formula & space group & system & functional & remark & energy of substitution [eV] \\
\hline
rock-salt SnTe & Fm$\bar{3}$m, cubic & Cu substitutional on Sn, 1 out of 16 & DFT (r2SCAN) & doubtful: the cells may differ in a second way, such as a distortion that only some of them made, so their differences needn't come from the stated change & 0.33 \\
Sn2GeSSe5 & - & Sb substituting for Sn (next to 2 S and 4 Se) in a sheet, 1 in 6 & PET-OMat-S+D3(BJ) (machine-learned potential) & - & 0.76 \\
Zn2SnGeO6 & R3 & Au substituting for Zn (3-fold site), 1 in 8 & PET-OMat-S+D3(BJ) (machine-learned potential) & - & 4.86 \\
trigonal ordered GaAs$_{0.5}$Sb$_{0.5}$ & P3m1, trigonal & Si substitutional on Sb, 1 out of 9 & DFT (PBEsol) & - & 0.59 \\
pyrargyrite (Ag$_3$SbS$_3$) & - & As substitutional on Sb, 1 out of 6 & PET-OMat-S (machine-learned potential) & - & 0.28 \\
tetragonal CrN & I4/mmm, tetragonal & S substitutional on N, 1 out of 16 & MACE-MPA-0 (machine-learned potential) & - & 0.93 \\
orthorhombic VMoB$_4$ & Pmmm, orthorhombic & Nb substitutional on vanadium, 1 out of 4 & DFT (PBEsol) & - & 0.10 \\
diamond cubic Si & Fd-3m & As substituting for Si, 1 in 32 & DFT (PBE) & - & 0.48 \\
TiVS4 & P-3m1 & Al substituting for V, under -2.4% of biaxial strain in the (0001) plane, 1 in 4 & PET-OMat-S (machine-learned potential) & doubtful: it includes the strain energy of another functional's geometry & 1.10 \\
YB2C2 & P4/mbm & La substituting for Y, 1 in 8 & DFT (r2SCAN) & - & 0.39 \\
tetragonal HfO$_2$ & - & N substitutional on O, 1 out of 16 & DFT (PBEsol) & - & 5.59 \\
SiS$_2$ & - & Cl substitutional on S in a sheet, 1 out of 24 & PET-MAD-S 1.6+D3(BJ) (machine-learned potential) & - & 0.26 \\
CdZnO2 & R3m & P substituting for O (next to 3 Cd and 1 Zn), 1 in 14 & MACE-MPA-0 (machine-learned potential) & - & 3.95 \\
trigonal ordered GaTe$_{0.5}$Se$_{0.25}$S$_{0.25}$ & P3m1, trigonal & Sn substitutional on Ga (site 4 of 4), 1 out of 16 & DFT-LDA & doubtful: it includes the strain energy of another functional's geometry & 1.16 \\
YInScAlO6 & R3 & Si substituting for Al, 1 in 4 & r²SCAN+D3(BJ) & doubtful: it includes the strain energy of another functional's geometry & 2.90 \\
SnCuO2 & P4mm & Mg substituting for Cu, 1 in 8 & PBE+D3(BJ) & - & -3.90 \\